First-principles data

r2SCAN+rVV10//rev-vdW-DF2 gives *CH$_{3}$C(CH$_{2}$)CH$_{3}$ + *O → *CH$_{3}$C(CH$_{2}$)CH$_{2}$ + *OH on Mo(111) (remark: the same calculation in rev-vdW-DF2 missed its lab check) an activation barrier from the separately adsorbed reactants of 0.76 eV.
RPBE//rev-vdW-DF2 gives the reaction CoCl* + H* → Co* + HCl* on Si-terminated CoSi2(111) precovered with 8.1 Cl per nm² (A = 1.12 nm²) (remark: the layer rearranges into a higher form than its reference, and a lower one may exist; the surface itself rearranges; only an estimate, as no saddle converged) an activation barrier from the separately adsorbed reactants of 0.88 eV.
r2SCAN+rVV10//rev-vdW-DF2 gives *CH$_{3}$C(CH$_{2}$)C(CH$_{2}$)CH$_{2}$ + *O → *CH$_{3}$C(CH)C(CH$_{2}$)CH$_{2}$ + *OH on Ru(10-15) (remark: the same calculation in rev-vdW-DF2 missed its lab check) an activation barrier from the separately adsorbed reactants of 1.91 eV.
optB88-vdW//rev-vdW-DF2 predicts that *C$_{2}$H$_{2}$ + *O → *CHC + *OH on Ir(111) (remark: the same calculation in rev-vdW-DF2 missed its lab check) has an activation barrier from the separately adsorbed reactants of 1.75 eV.
optB88-vdW//rev-vdW-DF2 gives *Rh(CH$_{2}$CHCH$_{2}$)$_{2}$ + *O → *Rh(CH$_{2}$CHCH$_{2}$) + *CH$_{2}$CHCH$_{2}$O on Rh(111) (remark: the same calculation in rev-vdW-DF2 missed its lab check; only an estimate, as no saddle converged) an activation barrier from the separately adsorbed reactants of 1.36 eV.
r2SCAN+rVV10//rev-vdW-DF2 predicts that the reaction W((CH3)3CN)2(N(CH3)2)2* + H* → W((CH3)3CN)2(N(CH3)2)* + HN(CH3)2* on W(110) (remark: the same calculation in rev-vdW-DF2 missed its lab check) has an activation barrier from the separately adsorbed reactants of 1.57 eV.
r2SCAN+rVV10//rev-vdW-DF2 gives AlH$_{3}$Cl* + Cu* → AlH$_{2}$Cl* + CuH* on Al-terminated θ-CuAl$_{2}$(001) (remark: the same calculation in rev-vdW-DF2 missed its lab check; the surface itself rearranges; the saddle has no imaginary mode on a rigid slab) an activation barrier from the separately adsorbed reactants of 0.38 eV.
RPBE//rev-vdW-DF2 predicts that the reaction Al(CH$_{3}$)$_{2}$ClF* + TaF$_{4}$* → Ta(CH$_{3}$)F$_{4}$* + Al(CH$_{3}$)ClF* on the Al-terminated Al$_{3}$Ta(110) surface (remark: the saddle is only one stage's, and another may be higher; the barrier may be too low, as DFT didn't follow the whole path; DFT didn't follow the whole path) has an activation barrier from the separately adsorbed reactants of 1.48 eV.